Simulation summary

the aqueous SiF$_{3}$-H + H2O reaction (Si–H cleavage assisted by NH$_{3}$) (associative attack at 1 molar etchant, with 3 more water molecules included explicitly) was studied in DLPNO-CCSD(T)/CBS//B3LYP-D4 plus ωB97M-V/SMD solvation (remark: this method missed its lab check; the change with temperature is unreliable), where its log10 of the Eyring rate per bond in s⁻¹ (80 °C, 1 mol/L of etchant) equals -2.7.

the aqueous oxidation of the Ge-Si bond of GeH(SiH3)2-SiH3 (a cluster model of SiGe) by peracetic acid (3 further explicit waters, etchant at 1 mol/L, one-step oxidation) was studied in LC-ωPBE-D3(BJ)/SMD//B3LYP-D4 (remark: this method missed its lab check; ωB97M-V's barriers for Ge and SiGe are far above those from measured etch rates), where its log10 of the Eyring rate per bond in s⁻¹ (25 °C, 1 mol/L of etchant) equals -8.8.

Within ωB97M-V/C-PCM//B3LYP-D4, SiCN etching in water (cluster Si(CH$_{3}$)$_{3}$-NHSiH$_{3}$, Si-N bond broken by 2 HF) (3 additional explicit water molecules, 1 M preassociated etchant, associative pathway) (remark: this method missed its lab check; the change with temperature is unreliable; ωB97M-V's Si-N barriers are far below those from measured etch rates) is found to have a log10 of the Eyring rate per bond in s⁻¹ (80 °C, 1 mol/L of preassociated etchant) of 5.7.

Ge–Ge bond cleavage in Ge(GeH$_{3}$)$_{2}$(OH)-GeH$_{3}$ (Ge cluster model) by H2O, assisted by NH$_{3}$, in aqueous solution (associative attack at 1 molar etchant, with 3 more water molecules included explicitly) was studied in PBE0-D3(BJ)/SMD//B3LYP-D4 (remark: this method missed its lab check; the change with temperature is unreliable; ωB97M-V's barriers for Ge and SiGe are far above those from measured etch rates), where its log10 of the Eyring rate per bond in s⁻¹ (80 °C, 1 mol/L of etchant) equals -4.9.

the aqueous cleavage of the Ti-O bond of Ti(OH)3-OTi(OH)3 (a cluster model of TiO2) by F⁻ (6 further explicit waters, etchant at 1 mol/L, a path on which the metal first binds the new group) was studied in ωB97M-V/C-PCM//B3LYP-D4 (remark: this method missed its lab check; the change with temperature is unreliable; the metal has fewer neighbors than in many solids, so may react far more easily than its film; the metal may hold too few waters; ωB97M-V's barriers on metals are below measured ones; forms with a further bridge, which can be much lower, were left out), where its log10 of the Eyring rate per bond in s⁻¹ (80 °C, 1 mol/L of etchant) equals 7.3.

Within LC-ωPBE-D3(BJ)/SMD//B3LYP-D4, the aqueous cleavage of the Si-O bond of Si(C(CH3)3)(CH3)2-OSiH3 (a cluster model of a silylated oxide or low-k film) by HF with H3O⁺ (3 further explicit waters, etchant at 1 mol/L, its parts already together, direct path with no adduct) (remark: this method missed its lab check; the change with temperature is unreliable) is found to have a log10 of the Eyring rate per bond in s⁻¹ (80 °C, 1 mol/L of preassociated etchant) of -4.7.

wet-chemical Si-Ge bond oxidation in SiGe (Si(GeH$_{3}$)$_{3}$-GeH$_{3}$ cluster) by aqueous H$_{2}$O$_{2}$ containing HF (3 extra explicit H2O, preassociated etchant at 1 mol/L, concerted oxidation) was studied in ωB97M-V/C-PCM//B3LYP-D4 (remark: this method missed its lab check; the change with temperature is unreliable; ωB97M-V's barriers for Ge and SiGe are far above those from measured etch rates), where its log10 of the Eyring rate per bond in s⁻¹ (80 °C, 1 mol/L of preassociated etchant) equals -11.8.

Within ωB97M-V/C-PCM//B3LYP-D4, water-induced Ta–O bond scission in aqueous TaO(OH)$_{2}$-OTaO(OH)$_{2}$ (a molecular model of Ta$_{2}$O$_{5}$) (hydrolysis pathway, in pure water, 4 extra water molecules treated explicitly) (remark: this method missed its lab check; the change with temperature is unreliable; the metal has fewer neighbors than in many solids, so may react far more easily than its film; the metal may hold too few waters; ωB97M-V's barriers on metals are below measured ones; forms with a further bridge, which can be much lower, were left out) is found to have a log10 of the Eyring rate per bond in s⁻¹ (80 °C, in pure water) of 0.3 and a log10 of the Eyring rate per bond in s⁻¹ (160 °C, in pure water) of 2.5.

the wet-etch reaction in which aqueous HF$_{2}$⁻ breaks the Si-Si bond of silicon modeled as a SiF$_{3}$-SiH$_{2}$SiH$_{3}$ cluster (associative attack at 1 molar etchant, with 3 more water molecules included explicitly) was studied in LC-ωPBE-D3(BJ)/SMD//B3LYP-D4 (remark: this method missed its lab check; the change with temperature is unreliable), where its log10 of the Eyring rate per bond in s⁻¹ (80 °C, 1 mol/L of etchant) equals 1.7.

phosphorus–oxygen bond rupture in a cluster model of P2O5–SiO2 glass, PO(OH)$_{2}$-OPO(OH)$_{2}$, on reaction with the HF$_{2}$⁻ anion in aqueous media (associative attack at 1 molar etchant, with 3 more water molecules included explicitly) was studied in PBE0-D3(BJ)/SMD//B3LYP-D4 (remark: this method missed its lab check; the change with temperature is unreliable), where its log10 of the Eyring rate per bond in s⁻¹ (80 °C, 1 mol/L of etchant) equals -1.4.

Within PBE0-D3(BJ)/SMD//B3LYP-D4, the aqueous cleavage of the Ge-Ge bond of Ge(GeH3)(OH)2-GeH3 (a cluster model of germanium) by F⁻ (4 further explicit waters, etchant at 1 mol/L, associative path) (remark: this method missed its lab check; the change with temperature is unreliable; ωB97M-V's barriers for Ge and SiGe are far above those from measured etch rates) is found to have a log10 of the Eyring rate per bond in s⁻¹ (80 °C, 1 mol/L of etchant) of -4.6.

Si-Ge bond oxidation in an aqueous medium with H$_{2}$O$_{2}$ as the oxidizing agent (SiGe represented by a Si(GeH$_{3}$)(OH)$_{2}$-GeH$_{3}$ cluster) (stepwise oxidation mechanism, +1 explicit H2O, 1 M etchant) was studied in r2SCAN-D4/SMD//B3LYP-D4 (remark: this method missed its lab check; the change with temperature is unreliable; ωB97M-V's barriers for Ge and SiGe are far above those from measured etch rates), where its log10 of the Eyring rate per bond in s⁻¹ (80 °C, 1 mol/L of etchant) equals -1.1.

Within PBE0-D3(BJ)/SMD//B3LYP-D4, H$_{2}$O$_{2}$-induced Ge–Ge bond oxidation in a GeH$_{2}$(GeH$_{3}$)-GeH$_{3}$ cluster modeling elemental Ge under aqueous conditions (concerted oxidation with 3 additional explicit waters, etchant concentration 1 mol L⁻¹) (remark: this method missed its lab check; the change with temperature is unreliable; another saddle is lower in this method; ωB97M-V's barriers for Ge and SiGe are far above those from measured etch rates) is found to have a log10 of the Eyring rate per bond in s⁻¹ (80 °C, 1 mol/L of etchant) of -13.4.

Within PBE0-D3(BJ)/SMD//B3LYP-D4, the aqueous cleavage of the Si-O bond of Si(CH3)2-O in the ring Si(CH3)2O(SiH2O)3 (a cluster model of a low-k organosilicate) by F⁻ (associative attack at 1 molar etchant, with 3 more water molecules included explicitly) (remark: this method missed its lab check; the change with temperature is unreliable) is found to have a log10 of the Eyring rate per bond in s⁻¹ (80 °C, 1 mol/L of etchant) of -1.6.

Within LC-ωPBE-D3(BJ)/SMD//B3LYP-D4, the aqueous cleavage of the Si-O bond of Si(OH)3-OB(OH)3⁻ (a cluster model of borosilicate glass) by HF2⁻ with NH4⁺ (3 additional explicit water molecules, 1 M preassociated etchant, associative pathway) (remark: this method missed its lab check; the change with temperature is unreliable) is found to have a log10 of the Eyring rate per bond in s⁻¹ (80 °C, 1 mol/L of preassociated etchant) of 3.6.

the aqueous cleavage of the In-N bond of InF2(H2O)-NHIn(OH)2(H2O) (a cluster model of InN) by H2O2 (keeping its O-O bond) (3 further explicit waters, etchant at 1 mol/L, a path on which the metal first binds the new group) was studied in LC-ωPBE-D3(BJ)/SMD//B3LYP-D4 (remark: this method missed its lab check; the change with temperature is unreliable; the metal has fewer neighbors than in many solids, so may react far more easily than its film; the metal may hold too few waters; ωB97M-V's barriers on metals are below measured ones; forms with a further bridge, which can be much lower, were left out), where its log10 of the Eyring rate per bond in s⁻¹ (80 °C, 1 mol/L of etchant) equals 2.2.

the aqueous-phase hydrolysis of the Zr-O linkage by H$_{3}$O⁺ in the Zr(OH)$_{3}$-OZr(OH)$_{3}$ cluster representing ZrO$_{2}$ (6 more waters included explicitly, 1 mol dm⁻³ etchant, proceeds by hydrolysis) was studied in ωB97M-V/C-PCM//B3LYP-D4 (remark: this method missed its lab check; the change with temperature is unreliable; the metal has fewer neighbors than in many solids, so may react far more easily than its film; the metal may hold too few waters; ωB97M-V's barriers on metals are below measured ones; forms with a further bridge, which can be much lower, were left out), where its log10 of the Eyring rate per bond in s⁻¹ (80 °C, 1 mol/L of etchant) equals 2.2 and its log10 of the Eyring rate per bond in s⁻¹ (160 °C, 1 mol/L of etchant) equals 4.2.

Within LC-ωPBE-D3(BJ)/SMD//B3LYP-D4, the aqueous cleavage of the Si-Si bond of SiH(OSiH3)(SiH3)-SiH3 (a cluster model of silicon's native oxide) by OH⁻ with N(CH3)4⁺ (3 additional explicit water molecules, 1 M preassociated etchant, associative pathway) (remark: this method missed its lab check; the change with temperature is unreliable; rough, as its top isn't a saddle) is found to have a log10 of the Eyring rate per bond in s⁻¹ (80 °C, 1 mol/L of preassociated etchant) of 7.3.

Within r2SCAN-D4/SMD//B3LYP-D4, the aqueous cleavage of the Si-Br bond of Si(SiH3)3-Br (a cluster model of silicon after a halogen's etch) by OH⁻ (6 further explicit waters, etchant at 1 mol/L, direct path with no adduct) (remark: this method missed its lab check; the change with temperature is unreliable; rough, as its top isn't a saddle) is found to have a log10 of the Eyring rate per bond in s⁻¹ (80 °C, 1 mol/L of etchant) of 6.8.

breaking of the Ge–O bond of cluster Ge(GeH$_{3}$)(OH)$_{2}$–OGeH$_{3}$ (model of the native oxide on germanium) by HCl in water (3 additional explicit water molecules, 1 M preassociated etchant, associative pathway) was studied in r2SCAN-D4/SMD//B3LYP-D4 (remark: this method missed its lab check; the change with temperature is unreliable), where its log10 of the Eyring rate per bond in s⁻¹ (80 °C, 1 mol/L of preassociated etchant) equals 7.8.

ClO⁻ oxidation of the germanium–hydrogen bond of Ge(GeH$_{3}$)$_{3}$-H, a cluster representing germanium, in aqueous medium (concerted oxidation with 3 additional explicit waters, etchant concentration 1 mol L⁻¹) was studied in LC-ωPBE-D3(BJ)/SMD//B3LYP-D4 (remark: this method missed its lab check; the change with temperature is unreliable; B3LYP-D4 and ωB97M-V disagree, so the saddle may be misplaced; only the oxidant's O transfer was searched, and its Cl transfer may be much faster; ωB97M-V's barriers for Ge and SiGe are far above those from measured etch rates), where its log10 of the Eyring rate per bond in s⁻¹ (80 °C, 1 mol/L of etchant) equals -7.6.

Within PBE0-D3(BJ)/SMD//B3LYP-D4, Si-N bond breaking in silicon nitride (modeled by the cluster Si(NH$_{2}$)F$_{2}$-N(SiH$_{3}$)$_{2}$) by an aqueous F⁻/NH$_{4}$⁺ etchant (3 additional explicit water molecules, 1 M preassociated etchant, associative pathway) (remark: this method missed its lab check; the change with temperature is unreliable; probably overstates the barrier, as another protonated group would leave first; counts from a minimum that may not be reached; ωB97M-V's Si-N barriers are far below those from measured etch rates) is found to have a log10 of the Eyring rate per bond in s⁻¹ (80 °C, 1 mol/L of preassociated etchant) of 6.2.

Within ωB97M-V/C-PCM//B3LYP-D4, the aqueous cleavage of the Si-N bond of Si(OH)2F-NHSiH3 (a cluster model of silicon nitride) by OH⁻ with N(CH3)4⁺ (3 further explicit waters, etchant at 1 mol/L, its parts already together, associative path) (remark: this method missed its lab check; the change with temperature is unreliable; ωB97M-V's Si-N barriers are far below those from measured etch rates) is found to have a log10 of the Eyring rate per bond in s⁻¹ (80 °C, 1 mol/L of preassociated etchant) of 5.6.

Within ωB97M-V/C-PCM//B3LYP-D4, the wet-etch step in which aqueous OH⁻ breaks the Ge-Si bond of the SiGe cluster model Ge(SiH$_{3}$)(OH)$_{2}$-SiH$_{3}$ (1 extra explicit H2O, 1 M etchant, associative mechanism) (remark: this method missed its lab check; the change with temperature is unreliable; with so few waters the barrier may be far off; ωB97M-V's barriers for Ge and SiGe are far above those from measured etch rates) is found to have a log10 of the Eyring rate per bond in s⁻¹ (80 °C, 1 mol/L of etchant) of 5.2.

Within r2SCAN-D4/SMD//B3LYP-D4, the aqueous cleavage of the Sn-N bond of SnF3-NHSn(OH)3 (a cluster model of the oxidised surface of a nitride of Sn) by HF (3 further explicit waters, etchant at 1 mol/L, a path on which the metal first binds the new group) (remark: this method missed its lab check; the change with temperature is unreliable; rough, as its top isn't a saddle; the metal has fewer neighbors than in many solids, so may react far more easily than its film; the metal may hold too few waters; ωB97M-V's barriers on metals are below measured ones; forms with a further bridge, which can be much lower, were left out) is found to have a log10 of the Eyring rate per bond in s⁻¹ (80 °C, 1 mol/L of etchant) of -1.9.

Within r2SCAN-D4/SMD//B3LYP-D4, water-induced Ge–O bond scission in aqueous Ge(OH)$_{3}$-OGe(OH)$_{3}$ (a molecular model of GeO$_{2}$) (A-type (associative) path, +1 explicit H2O, neat water) (remark: this method missed its lab check; the change with temperature is unreliable) is found to have a log10 of the Eyring rate per bond in s⁻¹ (80 °C, in pure water) of 3.4 and a log10 of the Eyring rate per bond in s⁻¹ (160 °C, in pure water) of 3.6.

the wet-etch reaction in which aqueous OH⁻ breaks the Si-Si bond of silicon modeled as a SiH$_{2}$(SiH$_{3}$)-SiH$_{3}$ cluster (no further explicit solvent waters, etchant at 1 M, associative pathway) was studied in LC-ωPBE-D3(BJ)/SMD//B3LYP-D4 (remark: this method missed its lab check; the change with temperature is unreliable; with so few waters the barrier may be far off), where its log10 of the Eyring rate per bond in s⁻¹ (80 °C, 1 mol/L of etchant) equals 7.1.

Within r2SCAN-D4/SMD//B3LYP-D4, the NH$_{3}$-mediated oxidation of the Ge-H linkage of cluster Ge(SiH$_{3}$)$_{3}$-H (SiGe model) by H$_{2}$O$_{2}$ in H2O (3 extra explicit H2O, preassociated etchant at 1 mol/L, concerted oxidation) (remark: this method missed its lab check; the change with temperature is unreliable; B3LYP-D4 and ωB97M-V disagree, so the saddle may be misplaced; ωB97M-V's barriers for Ge and SiGe are far above those from measured etch rates) is found to have a log10 of the Eyring rate per bond in s⁻¹ (80 °C, 1 mol/L of preassociated etchant) of -1.6.

the aqueous cleavage of the Si-Si bond of SiH$_{2}$-Si on an edge of a ten-atom silicon cage capped with H, as on a (100) face (a cluster model of silicon), by OH⁻ with N(CH$_{3}$)$_{4}$⁺ (3 additional explicit water molecules, 1 M preassociated etchant, associative pathway) was studied in PBE0-D3(BJ)/SMD//B3LYP-D4 (remark: this method missed its lab check; the change with temperature is unreliable), where its log10 of the Eyring rate per bond in s⁻¹ (80 °C, 1 mol/L of preassociated etchant) equals 4.6.

Within ωB97M-V/SMD//B3LYP-D4, Ge-Si bond oxidation in an aqueous medium with H$_{2}$O$_{2}$ as the oxidizing agent (SiGe represented by a Ge(SiH$_{3}$)(OH)$_{2}$-SiH$_{3}$ cluster) (stepwise oxidation mechanism, +1 explicit H2O, 1 M etchant) (remark: this method missed its lab check; ωB97M-V's barriers for Ge and SiGe are far above those from measured etch rates) is found to have a log10 of the Eyring rate per bond in s⁻¹ (25 °C, 1 mol/L of etchant) of -3.0 and a log10 of the second-order Eyring rate constant per bond in L mol⁻¹ s⁻¹ (25 °C, dilute limit) of -3.0.

Within LC-ωPBE-D3(BJ)/SMD//B3LYP-D4, the scission of the Si-N bond of Si(OH)$_{3}$-NHSi(NH$_{2}$)$_{3}$ (a Si3N4 model cluster) by HF$_{2}$⁻ in aqueous solution (associative attack at 1 molar etchant, with 3 more water molecules included explicitly) (remark: this method missed its lab check; the change with temperature is unreliable; ωB97M-V's Si-N barriers are far below those from measured etch rates) is found to have a log10 of the Eyring rate per bond in s⁻¹ (80 °C, 1 mol/L of etchant) of 2.8.

Within PBE0-D3(BJ)/SMD//B3LYP-D4, the aqueous cleavage of the Si-O bond of Si(CH2SiH3)(OH)2-OSiH3 (a cluster model of a low-k film or a silane's monolayer) by water (helped by H3PO4) (3 further explicit waters, etchant at 1 mol/L, associative path) (remark: this method missed its lab check; the change with temperature is unreliable) is found to have a log10 of the Eyring rate per bond in s⁻¹ (80 °C, 1 mol/L of etchant) of -2.9 and a log10 of the Eyring rate per bond in s⁻¹ (160 °C, 1 mol/L of etchant) of -2.0.